First-principles data

compound	symmetry	theory	remark	result
V2GdO4(211) surface	I41/amd	DFT (r2SCAN)	-	γ_surf 1.43 J/m^2
InSi2Bi	I-42d	r2SCAN+rVV10	-	ρ_calc 5.49 g/cc; energy above the convex hull of competing phases 365 meV per atom; energy of cohesion 3.36 eV atom⁻¹; DOS(E_F) 0.02 per eV per atom
Ir3Rb2O8	R-3m	DFT (r2SCAN)	-	rigidity modulus 32 GPa; E 84 GPa
V2Zn4O9	P21	r2SCAN+U	-	compression modulus 111 GPa
V2Ba3O8(0001) surface	R-3m	DFT (r2SCAN)	-	γ_surf 0.56 J/m^2
Ni4La2LiGe3(104) surface	P-4m2	the study of adsorption in HSE06+D4 (starting from r2SCAN's structures)	on one of two sides that nearly tie	H adsorption energy (HSE06+D4) -1.07 eV; energy of adsorption of CO from the D4-corrected HSE06 hybrid functional -2.27 eV; E_ads(H) − E_ads(CO) (HSE06+D4) 1.21 eV
WNiCa2O6	P21/c	DFT (r2SCAN)	-	calculated VBM–CBM gap 2.56 eV
Sc4Ge3(211) surface	I-43d	DFT (r2SCAN)	-	γ_surf 1.50 J/m^2
Mo5SnO8	P21/c	r2SCAN+U	-	atomic volume 13.1 Å^3/atom
Sc31ZrAg32	Im-3m	DFT (r2SCAN)	-	atomic volume 19.9 Å^3/atom
wurtzite-derived orthorhombic SnZnN2(210) surface	Pna21	DFT (r2SCAN)	may be polar	γ_surf 1.69 J/m^2
CuTi5Sb3(11-20) surface	P63/mcm	r2SCAN+rVV10	-	E_vac − E_F 4.34 eV